Computed values

At the PBEsol on HSE06 bands + spin-orbit coupling level, CaMgSe2 [R3m] shows an electron mobility at 300 K (mean over directions) of 20.81 cm²/(V s), an electron mobility at 300 K (in the basal plane) of 25.60 cm²/(V s), an electron mobility at 300 K (along c) of 11.23 cm²/(V s), a hole mobility at 300 K (mean over directions) of 27.33 cm²/(V s), a hole mobility at 300 K (in the basal plane) of 12.72 cm²/(V s) and a hole mobility at 300 K (along c) of 56.55 cm²/(V s).